DFT results

## H6 Rb2 Sn1 [No. 164]
MACE-MPA-0 (machine-learned potential) results
elastic constant C44: 10.23 GPa
Poisson's ratio (Hill average): 0.304
longitudinal speed of sound in a polycrystal: 2.871 km/s
transverse speed of sound in a polycrystal: 1.522 km/s
elastic Debye temperature: 199.3 K